Simulation summary

| formula | symmetry | theory | density [g/cm³] | energy above competing phases [meV/atom] | cohesive energy [eV/atom] | states at Fermi level [per eV per atom] |
|---|---|---|---|---|---|---|
| BrHLu | P4/nmm | r2SCAN+rVV10 | 8.00 | 263 | 3.90 | 0.48 |